Calculated properties

compound	space group	theory	result	experiment
Ca2NI	#194	r²SCAN	mass density 4.03 g/cm³; formation energy with respect to competing phases -69 meV atom⁻¹; E_coh 3.93 eV/atom	-
NdMg2FeO6	#7	r²SCAN+U	mass density 5.38 g/cm³; formation energy with respect to competing phases 116 meV atom⁻¹	-
iron monoxide	#139	r²SCAN+U	mass density 5.75 g/cm³; formation energy with respect to competing phases 28 meV atom⁻¹	FeO (cubic, Fm-3m): density 5700 kg/m³ (298 K)
LaZrTa3O11	#20	r²SCAN	mass density 7.30 g/cm³; E_coh 7.44 eV/atom	-